{"compound": "melilite-type Nd2Be2SiO7", "method": "r²SCAN", "remark": "signs depend on the cell's orientation", "ions' part of the Pockels coefficient (r41) [pm/V]": -0.23, "ions' part of the Pockels coefficient (r63) [pm/V]": -0.16}
{"compound": "BaZnOTe", "space_group": "No. 186", "method": "r²SCAN and r²SCAN+rVV10", "remark": "signs depend on the cell's orientation", "ions' part of the Pockels coefficient (r33) [pm/V]": -2.71, "ions' part of the Pockels coefficient (r13) [pm/V]": -0.02, "ions' part of the Pockels coefficient (r51) [pm/V]": -0.13}